harmonic transition-state theory on RPBE//rev-vdW-DF2 predicts that the reaction Rh(acac)(cod)* + O* → Rh(acac)* + cyclo[CH(O)CH2CH2CHCHCH2CH2CH]* on Rh(211) precovered with 7.9 O per nm² (1.78 nm² cell, acac: acetylacetonate, cod: 1,5-cyclooctadiene) (remark: the surface itself rearranges; the layer rearranges into a higher form than its reference, and a lower one may exist; the barrier may be too high, as the path starts above the reactants' lowest state; the barrier may be too low, as DFT didn't follow the whole path; a lower path may have been missed; DFT didn't follow the whole path; may be too fast, as any rise to the separated fragments isn't counted) has a log10(kf/s⁻¹) at 200 °C, per site at unit coverages of -37.5, a log10(kf/s⁻¹) at 300 °C, per site at unit coverages of -28.6 and a log10(kf/s⁻¹) at 400 °C, per site at unit coverages of -22.4. harmonic transition-state theory on RPBE//rev-vdW-DF2 gives the reaction Ir(C2H4)2(Cp)* → Ir(C2H4)(Cp)* + C2H4* on Ir(100) a log10 of the forward rate constant in s⁻¹ at 200 °C of 0.6, a log10 of the forward rate constant in s⁻¹ at 300 °C of 3.1, a log10 of the forward rate constant in s⁻¹ at 400 °C of 4.9 and a common logarithm of the reaction probability per molecule striking the surface from the gas at 300 °C of -15.2. harmonic transition-state theory on optB88-vdW//rev-vdW-DF2 predicts that the reaction Ru(CH3)Cp(CO)2* → Ru(cyclo[CCHCHCHCH])(CH3)(CO)2* + H* on Ru(0001) precovered with 1.9 (Cp) per nm² (in-plane cell area 1.59 nm²) (remark: the same calculation in rev-vdW-DF2 missed its lab check on clean surfaces' barriers; may be too fast, as any rise to the separated fragments isn't counted) has a log10 of the forward rate constant in s⁻¹ at 200 °C of 9.4, a log10 of the forward rate constant in s⁻¹ at 300 °C of 9.9, a log10 of the forward rate constant in s⁻¹ at 400 °C of 10.4 and a base-10 logarithm of the reaction probability per incident gas molecule at 300 °C, if not blocked by the layer of 0.0. harmonic transition-state theory on RPBE//rev-vdW-DF2 gives the reaction Al(iPr-amd)Cl* → AlCl* + iPr-amd* on Al/Cu-terminated θ-CuAl2(101) (iPr-amd: N,N'-diisopropylacetamidinate) a log10 of the forward rate constant in s⁻¹ at 200 °C of -2.0, a log10 of the forward rate constant in s⁻¹ at 300 °C of 0.6, a log10 of the forward rate constant in s⁻¹ at 400 °C of 2.4 and a log10 kb (s⁻¹ per site, unit coverages) at 300 °C of 2.4. harmonic transition-state theory on r2SCAN+rVV10//rev-vdW-DF2 gives H abstraction from NH3* forming NH2* and H* on Mo(110) functionalized with 1.7 acac per nm² (1.75 nm² cell, acac: acetylacetonate) (remark: the same calculation in rev-vdW-DF2 missed its lab check on clean surfaces' barriers; the search may have missed a lower arrangement of the layer) a log10 of the forward rate constant in s⁻¹ at 200 °C of 6.1, a log10 of the forward rate constant in s⁻¹ at 300 °C of 7.2, a log10 of the forward rate constant in s⁻¹ at 400 °C of 8.0 and a log10 kb (s⁻¹ per site, unit coverages) at 300 °C of -2.8. harmonic transition-state theory on r2SCAN+rVV10//rev-vdW-DF2 gives the elementary step Al(CH2CHCH2)(CH3)* + * → Al(CH3)* + CH2CHCH2* on Al-terminated NiAl(100) (remark: the same calculation in rev-vdW-DF2 missed its lab check on barriers) a log10 of the forward rate constant in s⁻¹ at 200 °C of 12.9, a log10 of the forward rate constant in s⁻¹ at 300 °C of 12.8, a log10 of the forward rate constant in s⁻¹ at 400 °C of 12.8 and a log10 kb (s⁻¹ per site, unit coverages) at 300 °C of 2.3. harmonic transition-state theory on RPBE//rev-vdW-DF2 predicts that the reaction Al(CH3CH(CH2)CH3)2I* → Al(CH3CH(CH2)CH3)I* + CH3CH(CH2)CH3* on Al/Cu-terminated η2-CuAl(001) (axes b < c < a) (remark: no saddle was found on the path) has a log10 of the forward rate constant in s⁻¹ at 200 °C of 12.5, a log10 of the forward rate constant in s⁻¹ at 300 °C of 12.7, a log10 of the forward rate constant in s⁻¹ at 400 °C of 12.9, a log10 kb (s⁻¹ per site, unit coverages) at 300 °C of 8.6 and a common logarithm of the reaction probability per molecule striking the surface from the gas at 300 °C of -3.2. harmonic transition-state theory on RPBE//rev-vdW-DF2 gives the reaction Ti(CH3)Cp2* → TiCp2* + CH3* on Si/Ti-terminated C54-TiSi2(131) (axes a < b < c) (remark: an adsorbate's ring lies on the surface, and has nearly left its metal) a log10 of the forward rate constant in s⁻¹ at 200 °C of 7.3, a log10 of the forward rate constant in s⁻¹ at 300 °C of 8.3, a log10 of the forward rate constant in s⁻¹ at 400 °C of 9.1 and a log10 kb (s⁻¹ per site, unit coverages) at 300 °C of 2.6. harmonic transition-state theory on rev-vdW-DF2 gives the reaction NiCl2* + H* → NiCl* + HCl* on Ni-terminated δ-Ni2Si(100) (axes b < a < c) precovered with 11.5 H per nm² (in-plane cell area 1.05 nm²) (remark: this method missed its lab check on clean surfaces' barriers; the layer rearranges into a higher form than its reference, and a lower one may exist; the path's real top is probably higher; only an estimate, as no saddle converged) a log10(kf/s⁻¹) at 200 °C, per site at unit coverages of 8.4, a log10(kf/s⁻¹) at 300 °C, per site at unit coverages of 9.2 and a log10(kf/s⁻¹) at 400 °C, per site at unit coverages of 9.8. harmonic transition-state theory on RPBE//rev-vdW-DF2 predicts that scission of surface-bound Co(CO)3(NO) into surface-bound Co(CO)3 and NO on the Co/Si termination of CoSi2(110) (remark: a bond is so stretched that an adsorbate may be little more than its pieces; a ligand is bound by another atom than usual; the saddle has no imaginary mode on a rigid slab; it probably has a faster way to split) has a log10 of the forward rate constant in s⁻¹ at 200 °C of 13.0, a log10 of the forward rate constant in s⁻¹ at 300 °C of 13.1 and a log10 of the forward rate constant in s⁻¹ at 400 °C of 13.0.